## CdSnAs (cadmium tin arsenide) (R-3m), pair: Cd Sn
PET-MAD, in a cluster expansion on structures that the potential relaxed and DFT didn't results
remark: or higher
disordering temperature by a learned potential's cluster expansion: 4000 K
temperature of full disorder by a learned potential's cluster expansion: 4000 K

## thorite (ThSiO₄)
DFT-r2SCAN results
density: 6.65 g/cm³
energy above competing phases: -19 meV/atom
cohesive energy: 7.29 eV/atom
expt.: density = 6.668 g/cm³ (thorite, X-ray)

## TaNb₄Fe₄Si₄ (tantalum niobium iron silicide) (I4/m), (100) surface
DFT-r2SCAN results
surface energy: 2.47 J/m²

## intermetallic Zr₂Mn₃Al (R-3m)
DFT-r2SCAN results
shear modulus: 79 GPa
Young's modulus: 182 GPa

## SrW₅Ge₃ (strontium tungsten germanide) (P-1)
DFT-r2SCAN results
formation energy: -0.10 eV per atom

## Sr₅O₃ (strontium oxide) (P2₁/m)
DFT-r2SCAN results
formation energy: -2.17 eV per atom

## Sc2Ta3Ir5 (Cmcm)
DFT-r2SCAN results
formation energy: -0.79 eV per atom

## CuZr2MoN4 (Cm), no spin
DFT-r2SCAN results
calculated band gap: 0.06 eV

## Li₂B₃O₄N (Cmc2₁)
DFT-r2SCAN results
formation energy: -2.24 eV per atom

## CuTe₂Cl (P2₁/c)
optB86b-vdW results
net magnetic moment: 0.00 μB per atom

## Ga2CrO5 (Cc)
r2SCAN+U results
formation energy: -2.08 eV per atom

## Zr₄MnSi (zirconium manganese silicide) (P4/mcc)
DFT-r2SCAN results
density: 6.23 g/cm³
energy above competing phases: 79 meV/atom
cohesive energy: 5.49 eV/atom
states at Fermi level: 0.83 per eV per atom

## CaAlC₂ (calcium aluminum carbide) (P2₁/m)
r2SCAN+rVV10 results
density: 2.76 g/cm³
energy above competing phases: 97 meV/atom
cohesive energy: 5.57 eV/atom

## YSc₄N₅ (yttrium scandium nitride) (P6₃/mmc)
DFT-r2SCAN results
volume: 14.2 Å³ per atom

## HfWSi (hafnium tungsten silicide) (Pnma)
DFT-r2SCAN results
net magnetic moment: 0.00 μB per atom

## CuGa₃Cr₈Se₁₆ (copper gallium chromium selenide) (P-4m2)
DFT-r2SCAN results
formation energy: -0.78 eV per atom

## Zr₃BaO₄N₂ (C2/m)
DFT-r2SCAN results
bulk modulus: 87 GPa

## ordered Sc₀.₂₅Ga₀.₇₅N (P3m1)
DFT-r2SCAN results
formation energy: -1.00 eV per atom

## Sc₃CoC₄ (scandium cobalt carbide) (Immm)
DFT-r2SCAN results
remark: the magnetic order is undecided
largest atomic moment: 0.55 μB
magnetisation: 0.00 T
size of the spin polarisation at Fermi level: 0.00 %
lead of parallel spins over the best other order: -6 meV per magnetic atom

## HfVO₃ (hafnium vanadium oxide) (P6₃/mmc)
r2SCAN+U results
net magnetic moment: 0.55 μB per atom

## GeSi₂Te₅ (P-3m1)
r2SCAN+rVV10 results
formation energy: 0.09 eV per atom

## V7Tc7Ni3Al4B14 (Amm2), (111) surface, no spin
DFT-r2SCAN results
surface energy: 2.42 J/m²

## NiTh₂SnF₄ (nickel thorium tin fluoride) (R3m)
DFT-HSE06 results
Young's modulus in HSE06: 114 GPa
shear modulus in HSE06: 42 GPa
bulk modulus in HSE06: 119 GPa
acoustic impedance: 40.5 MRayl

## ScInHfS₅ (scandium indium hafnium sulfide) (C2/c)
r2SCAN+rVV10 results
density: 4.53 g/cm³
energy above competing phases: 42 meV/atom
cohesive energy: 5.19 eV/atom

## Sc₃MgH₆ (scandium magnesium hydride) (R-3m)
DFT-r2SCAN results
net magnetic moment: 0.00 μB per atom

## MgAuInSe2 (P21/m)
r2SCAN+rVV10 results
density: 6.95 g/cm³
energy above competing phases: 61 meV/atom
cohesive energy: 3.53 eV/atom
states at Fermi level: 0.09 per eV per atom

## CrSeI (Pmmn)
DFT-HSE06 results
calculated band gap: 0.88 eV

## Sn₂Ir₁₁RhSc₂B₂ (Pmm2)
DFT-r2SCAN results
shear modulus: 132 GPa
Young's modulus: 341 GPa

## B2S3 (P1), (100) surface
DFT-r2SCAN results
surface energy: 0.05 J/m²

## Mo₂B₂O₉ (P2₁/c)
DFT-HSE06 results
calculated band gap: 3.35 eV

## VPd₆Te₂ (vanadium palladium telluride) (I4mm)
DFT-r2SCAN results
density: 9.56 g/cm³
energy above competing phases: 10 meV/atom
cohesive energy: 4.09 eV/atom
states at Fermi level: 0.40 per eV per atom

## Hg₃CaAs₆O₁₈Br₂ (P-1)
r2SCAN+rVV10 results
net magnetic moment: 0.00 μB per atom